SevenNet-0+D3(BJ) (machine-learned potential) gives a neutral Br interstitial in VBr2 (space group P-3m1) (27-atom cell, V-rich) (remark: not the ground state) an energy of formation of 2.45 eV. MACE-MPA-0+D3(BJ) (machine-learned potential) gives a neutral Cd interstitial in ZnCd₄S₄Te (space group Imm2, orthorhombic) (supercell size: 30 atoms, reference: pure elements) an energy of formation of 1.30 eV. r²SCAN gives a neutral Ag-on-Al antisite defect in AlAg₆ (space group R3̄, rhombohedral) (28-atom simulation cell, Al-rich chemical potentials) an energy of formation of 0.22 eV. optPBE-vdW gives a neutral Ge vacancy (next to 4 Ni, 4 Pd and 1 Si) in Ni₂PdGe₂Si (space group P4mm, tetragonal) (supercell size: 24 atoms, reference: pure elements) (remark: doubtful: it includes the strain energy of another functional's geometry) an energy of formation of -0.44 eV. HSE gives a neutral Zr vacancy (20-fold site) in Zr3Pd2Zn7 (space group C2/m) (36-atom cell, from the pure elements) (remark: doubtful: it includes the strain energy of another functional's geometry) an energy of formation of 3.75 eV. r²SCAN predicts that a neutral Ta-on-W antisite defect (site 3 of 3) in Mo₂W₃TaN₆ (space group Cm, monoclinic) (supercell size: 36 atoms, reference: pure elements) has an energy of formation of -2.42 eV. GGA-PBEsol gives a neutral Nb vacancy in Pt₂Mo₅Nb (space group P4̄m2, tetragonal) (supercell size: 32 atoms, reference: pure elements) an energy of formation of 3.06 eV. r²SCAN predicts that a neutral Ba-on-Ca antisite defect in CaBaSb (space group P4/nmm, tetragonal) (supercell size: 24 atoms, reference: pure elements) has an energy of formation of 0.43 eV. r²SCAN predicts that a neutral Ge vacancy (next to 2 Si and 2 Sn) in Sn₅Ge₄Si₃ (space group Pm, monoclinic) (supercell size: 24 atoms, reference: pure elements) (remark: doubtful) has an energy of formation of 1.47 eV. r²SCAN predicts that neutral interstitial C in ZnAg₂Sr (space group R3̄m, rhombohedral) (supercell size: 32 atoms, reference: pure elements) (remark: doubtful) has an energy of formation of 2.69 eV. r²SCAN+D3(BJ)-ATM+SOC predicts that a neutral Zr vacancy in Nb₄Ta₃Zr (space group P4/mmm, tetragonal) (supercell size: 32 atoms, reference: pure elements) has an energy of formation of 1.93 eV. PET-OMAD-S (machine-learned potential) gives a neutral Te vacancy (site 2 of 2) in La₄AsTe₃ (space group R3̄m, rhombohedral) (supercell size: 32 atoms, reference: pure elements) an energy of formation of 2.94 eV. GGA-PBEsol predicts that a neutral Ga interstitial in Ga₆ZnCa₂ (space group C2/m, monoclinic) (supercell size: 36 atoms, reference: pure elements) (remark: doubtful: two programs disagree under PBEsol) has an energy of formation of 1.28 eV. GGA-PBEsol predicts that a neutral Se vacancy (site 1 of 2) in Y6GeP2Se3 (space group P-1) (36-atom cell, from the pure elements) (remark: doubtful: it relaxed to a cell whose proportions differ from the given one's by over 8%) has an energy of formation of 4.26 eV. DFT-LDA predicts that a neutral Si vacancy (site 2 of 6) in Si₈CGe₇ (space group Pmm2, orthorhombic) (supercell size: 32 atoms, reference: pure elements) (remark: doubtful: it includes the strain energy of another functional's geometry) has an energy of formation of 2.22 eV. GGA-PBEsol predicts that a neutral Mo-on-Ni antisite defect in double perovskite NiMoBa₂O₆ (supercell size: 40 atoms, reference: pure elements) (remark: not the ground state) has an energy of formation of -2.16 eV. GGA-PBEsol predicts that a neutral Pt interstitial in Al₃Pt₄La₂Si (space group P4̄m2, tetragonal) (supercell size: 30 atoms, reference: pure elements) has an energy of formation of 0.73 eV. r²SCAN gives a neutral Ni vacancy (site 2 of 2) in ZnNi₆Mn (space group P6̄m2, hexagonal) (supercell size: 24 atoms, reference: pure elements) an energy of formation of 1.49 eV. GGA-PBEsol gives a neutral Nb-on-Hf antisite (next to 2 C and 4 N) in Hf2Nb2CN3 (space group P4/mmm) (32-atom cell, from the pure elements) an energy of formation of 1.11 eV. HSE gives a neutral Au vacancy in AuInAs₂ (space group C2/m, monoclinic) (supercell size: 36 atoms, reference: pure elements) (remark: doubtful: it includes the strain energy of another functional's geometry) an energy of formation of 1.19 eV. optB88-vdW gives a neutral Al-on-Ge antisite in CaAl3Ge (space group P1) (25-atom cell, from the pure elements) (remark: doubtful: it includes the strain energy of another functional's geometry) an energy of formation of -0.02 eV. PET-OMat-S (machine-learned potential) gives a neutral Te vacancy in TiTe (space group I4₁md, tetragonal) (36-atom simulation cell, Ti-rich chemical potentials) an energy of formation of 2.25 eV. r²SCAN+rVV10 predicts that a neutral S vacancy (site 4 of 4) in ordered SnS₀.₈Se₁.₂ (space group P3m1, trigonal) (supercell size: 45 atoms, reference: pure elements) has an energy of formation of 1.67 eV. TM predicts that neutral interstitial C in Ga₆AuY (space group P4/mmm, tetragonal) (supercell size: 32 atoms, reference: pure elements) (remark: doubtful: it includes the strain energy of another functional's geometry) has an energy of formation of 4.75 eV. GAM gives a neutral Y vacancy in Rh₃YP (space group I4mm, tetragonal) (supercell size: 25 atoms, reference: pure elements) (remark: doubtful: it includes the strain energy of another functional's geometry) an energy of formation of 3.82 eV. SevenNet-l3i5 (machine-learned potential) gives a neutral Y vacancy (14-fold site) in Y3NbRu4 (space group P4/mmm) (32-atom cell, from the pure elements) an energy of formation of 3.17 eV. rVV10 predicts that a neutral Se vacancy (site 3 of 4) in WMo3Se8 (space group Imm2) (24-atom cell, from the pure elements) has an energy of formation of 2.85 eV. GGA-PBEsol predicts that a neutral Ta interstitial in MoTaHf₂Si₂ (space group Pmc2₁, orthorhombic) (supercell size: 24 atoms, reference: pure elements) has an energy of formation of 6.80 eV. SevenNet-0 (machine-learned potential) gives a neutral Al vacancy (next to 6 Al, 4 Ni and 4 Pt) in Al₆CuNi₂Pt₃ (space group Cmmm, orthorhombic) (supercell size: 24 atoms, reference: pure elements) an energy of formation of 1.02 eV. r²SCAN gives a neutral Pt vacancy (site 1 of 4) in Pt₈LaCa₃ (space group P3m1, trigonal) (supercell size: 36 atoms, reference: pure elements) an energy of formation of 1.55 eV. HSE gives a neutral Nb vacancy (next to 4 C) in NbAlCN (space group P3m1, trigonal) (supercell size: 36 atoms, reference: pure elements) (remark: doubtful: it includes the strain energy of another functional's geometry) an energy of formation of 6.70 eV. MACE-MPA-0 (machine-learned potential) predicts that a neutral Te-on-Ti antisite in TiFeTe (space group F-43m) (48-atom cell, from the pure elements) has an energy of formation of 2.12 eV.